Calculations on Hf-site Nb (5-fold site) in Hf3S4Te2 (space group C2/m) (substituted fraction x = 1/9) with rVV10 yield an energy of substitution of 2.0 eV.

Calculations on MoZrTi2C4 (space group R3m) with OFR2 yield a D(E) averaged from about 0.4 eV below to about 0.4 eV above E_F of 0.286 states/eV per atom.